DFT results

Crystal; Case; Method; Remark; Result
H-terminated Si0.5Ge0.5(100)-(2×1) with one H per dimer atom; "etch step (*Ge)(*Si)Ge(OH)2 + H2O(g) + H2O(g) → (*Si)Ge(OH)3 + *GeH + H2O(g) (H2O breaking the Ge-Ge back bond, with a second H2O as the proton's relay; once the site has reacted with 1 H2O), at the Ge whose 2.44 Å bond ruptures, initially bound to O at 1.79 and 1.80 Å, Si at 2.40 Å and Ge at 2.44 Å, lateral cell area 1.22 nm²"; r2SCAN+rVV10; one random arrangement of the alloy; "length of the new germanium–oxygen bond in the reaction product 1.79 Å; length of the new germanium–hydrogen bond in the reaction product 1.54 Å"
Ge(100)-(2×1), with one Br on each dimer atom; etch step (*Ge)2(*GeBr)GeBr + H2O(g) + H2O(g) → (*Ge)2(*GeBr)Ge(OH) + HBr(g) + H2O(g) (H2O replacing Br, with a second H2O as the proton's relay), 1.28 nm² cell; r2SCAN+rVV10; -; length of the new germanium–oxygen bond in the reaction product 1.78 Å
(-111) surface of monoclinic HfO2, hydroxylated with 2.3 terminal and 2.3 bridging OH per nm²; reaction O-H* + GeF4 → O-GeF3* + HF (first ligand exchange), 1.31 nm² surface cell; r2SCAN+rVV10; -; length of the new germanium–oxygen bond in the reaction product 1.84 Å